SiO₂ [P3₁21], α-quartz type, under purely uniaxial tensile stress along [2-1-13]
functional: r2SCAN
remark: the indices depend on the axes' setting, which may be turned 180° about c from the usual one
strain energy (at 1% tensile strain): 0.4 meV/atom
strain energy (at 2.5% tensile strain): 2.5 meV/atom
strain energy (at 5% tensile strain): 9.7 meV/atom
strain energy (at 6.2% tensile strain): 14.7 meV/atom
strain energy (at 6.6% tensile strain): 16.1 meV/atom
strain energy (at 6.9% tensile strain): 17.4 meV/atom

charge-compensated Gd/Si co-doped polar orthorhombic HfO₂ (Pca2_1) with Gd on 6.25% and Si on 3.12% of cation sites and vacancies on 1.56% of O sites, fully relaxed, one Hf₂₉Gd₂SiO₆₃ SQS, uniform shift-across (SA) switching path through Pbcm, O passing through the cation planes
functional: LDA
remark: the same calculation in r2SCAN+rVV10 missed its lab check; real films switch at far lower fields
intrinsic coercive field from the path's steepest slope (forward): 21.6 MV/cm
intrinsic coercive field from the path's steepest slope (backward): 21.1 MV/cm

CrB-type YSi
functional: r2SCAN
remark: not checked against measurements
ballistic conductance per area (across the (001) plane): 0.693 ×10¹⁵ S/m²
ballistic conductance per area (across the (100) plane): 0.189 ×10¹⁵ S/m²
ballistic conductance per area (across the (010) plane): 0.282 ×10¹⁵ S/m²
ballistic conductance per area (across the (110) plane): 0.208 ×10¹⁵ S/m²
ballistic conductance per area (across the (101) plane): 0.534 ×10¹⁵ S/m²
ballistic conductance per area (across the (011) plane): 0.656 ×10¹⁵ S/m²

gaseous ZnH(OiPr)
functional: PBE0-D3(BJ)
Zn-H distance (centre to ligand): 1.497 Å
Zn-O distance (centre to ligand): 1.765 Å
intrinsic atomic orbital charge on the central Zn: 1.20 e
Bader charge on the central Zn: 0.94 e

non-crystalline LaAlO₃, reaction La-O + NH3 → La-NH2 + H-O of one molecule with one La-O bond, attack at La in 6-fold O coordination, breaking a typical 2.45 Å bond to O, which has 1 Al and 3 La nearest neighbors and bond angles of 99°, 112° and 121° with that bond
functional: transition-state theory on r²SCAN+rVV10
remark: not checked against measurements; a learned potential made the glass; other bonds change too; the attacked bond doesn't fully break; a higher saddle may lie on the way; no tunnelling or back reaction
log10 of the prefactor in s⁻¹ (including the zero-point term, 25 °C): 14.2
log10 of the prefactor in s⁻¹ (including the zero-point term, 400 °C): 13.4
log10 of the prefactor in s⁻¹ (including the zero-point term, 900 °C): 13.2

tetragonal BaTiO3 [P4mm], interstitial Na
functional: r2SCAN
remark: the perfect host is probably unstable at 0 K
Bader charge of the Na atom (defect charge +1): 0.81 e

the reaction CH2CHC(O)CHCCHC* + O* → CHCHC(O)CHCCHC* + OH* on Ni(111)
functional: harmonic transition-state theory on RPBE//rev-vdW-DF2
log10 of the forward rate constant in s⁻¹ (200 °C, per site at unit coverages): -2.4
log10 of the forward rate constant in s⁻¹ (300 °C, per site at unit coverages): 0.3
log10 of the forward rate constant in s⁻¹ (400 °C, per site at unit coverages): 2.2
log10 of the backward rate constant in s⁻¹ (300 °C, per site at unit coverages): 3.1

substrate-free TiO₂ film (tetragonal rutile, P42/mnm) with (101) orientation and 6 layers of cations, 2 adsorbed NH₃ per face in a 2×1 cell (50 Å²)
functional: one-shot HSE06 on r²SCAN+rVV10 orbitals and geometries
remark: not checked against measurements; these methods wrongly put other TiO2 phases below rutile
energy relative to the bulk rutile (P42/mnm) phase and free NH3 at 0 K: 98.0 meV per cation